Simulation summary

Formula  Symmetry  System  Theory  Result  measured
Al2SiTe  I-42d, #122  -  hybrid DFT (HSE06)  lattice thermal conductivity along the most conductive direction at 300 K from the Boltzmann transport equation with HSE06 16.50 W/(m K)  -
ScNb2B6  P6/mmm, #191  spin-orbit: if heavy  DFT (r2SCAN)  ρ(300 K) for 8 nm × 8 nm wire (r2SCAN, SOC-corrected where applicable) 19.4 μΩ-cm  -
Ca3SnTe4  R-3m, #166  temperature: 300  DFT (r2SCAN)  phonon thermal conductivity κ_ph in the direction where it is highest, from the Boltzmann equation with r2SCAN at 300 K 2.11 W/(m K); κ_L (avg., isotopically pure, 300 K, r2SCAN-BTE) 2.09 W/(m K); four-phonon scattering fraction for heat-carrying modes at 300 K from the Boltzmann transport equation with r2SCAN 22.2 %; κ-weighted median phonon MFP (r2SCAN, BTE, 300 K) 14.4 nm; BTE-calculated LTC along the a axis at 300 K using r2SCAN 2.11 W/(m K); lattice thermal conductivity along the b axis at 300 K (BTE, r2SCAN) 2.11 W/(m K)  -
NaAlSe2  I4/mcm, #140  -  hybrid DFT (HSE06)  calculated E_gap 3.2 eV  -
hexagonal Al4SiC4  -  -  vdW-DF-cx  net magnetic moment μ 0.0 μB/atom  -
Ti2NbC(101) surface  C2/m, #12  -  DFT (r2SCAN)  surface energy 1.9 J m⁻²  -
Ti3Nb2Mo  P21/m, #11  -  DFT (r2SCAN)  volume per atom 17 Å³/atom  -
hafnium nickel stannide half-Heusler  -  -  Boltzmann equation in r2SCAN  fractional contribution of intermode tunnelling to κ_ph at T = 300 K from the phonon Boltzmann equation in r2SCAN 0.41 %; anisotropy factor κ_lat(max)/κ_lat(min) at T = 300 K from the BTE with the r2SCAN meta-GGA 1.00; lattice thermal conductivity along the least conductive direction at 300 K (BTE, r2SCAN) 19.05 W/(m K); mean phonon Γ/ω (r2SCAN, 300 K) 0.5 %; BTE-calculated mean phonon thermal conductivity κ_ph at 300 K using the r²SCAN functional 19.05 W/(m K)  thermal conductivity 7 W/(m K) (MgAgAs type, 298 K, approximate value)
GaSiO3  P43212  -  MPB, on r2SCAN with the gap of HSE06  min. wavelength for anomalous dispersion (negative β_2) in a waveguide 763 nm  -
barium tetragermanate-type BaSi4O9  P321, #150  -  DFT (r2SCAN)  net magnetic moment μ 0.0 μB/atom  -
Sc3AlO6  Cmc21  -  DFT (r2SCAN)  phonon thermal conductivity κ_ph in the direction where it is highest, from the Boltzmann equation with r2SCAN at 300 K 5.65 W/(m K)  -
Sr2NiWO6  I4/m  -  r2SCAN+U  net magnetic moment μ 0.0 μB/atom  -